Compound; Space group; Case; Method; Remark; Substitution energy [eV]
ZrCuGe; Pnma; point defect Ti_Zr, site fraction 1/8; vdW-DF2; doubtful: it includes the strain energy of another functional's geometry; 0.62
ordered Mg₀.₂₅Hg₀.₇₅Se; I4̄2m; point defect Ga_Hg (site 1 of 2), site fraction 1/12; DFT-PBEsol; -; -0.35
In₃N₂P; P1; point defect O_N (site 3 of 4), site fraction 1/8; hybrid DFT (HSE06); doubtful: it includes the strain energy of another functional's geometry; -2.41
Cs₂MoF₆; P3̄m1; point defect K_Cs, site fraction 1/6; r²SCAN+D3(BJ); doubtful: it includes the strain energy of another functional's geometry; 0.22
Ta₃MoS₆Se₂; Imm2; point defect Sb_S (site 2 of 3), site fraction 1/12; HSE06+D3(BJ); -; 2.61
ordered Mg₀.₂₅Zn₀.₇₅S₀.₂₅Te₀.₇₅; Amm2; point defect Br_S, site fraction 1/4; DFT (LDA); doubtful: it includes the strain energy of another functional's geometry; 0.72
ordered PtSSe₀.₇₅Te₀.₂₅; Pm; point defect Sb_S (site 3 of 4), site fraction 1/8; r²SCAN+D3(BJ)-ATM; doubtful: it includes the strain energy of another functional's geometry; 0.37
KEuPdO₃; C2/m; point defect Hf_Eu, site fraction 1/6; DFT-PBEsol; -; -1.74